DFT results

r²SCAN gives monoclinic MnReGe2 (P2_1) a calculated density of 11.10 g/cm3, a signed distance to the hull of all other phases (positive above) of 88 meV/atom, an E_coh of 4.62 eV/atom and a N(EF) of 0.46 per eV per atom.
r²SCAN predicts that cubic In8AgCr (Pm-3m) has a calculated density of 6.80 g/cm3, an E_coh of 2.47 eV/atom and a N(EF) of 0.55 per eV per atom.
r²SCAN predicts that orthorhombic TiCa3N3 (Cmcm) has a calculated density of 3.02 g/cm3, a signed distance to the hull of all other phases (positive above) of 103 meV/atom and an E_coh of 4.86 eV/atom.
r²SCAN predicts that monoclinic Zn6Mn4Mg2K3P9 (Cm) has a calculated density of 3.56 g/cm3 and an E_coh of 2.96 eV/atom.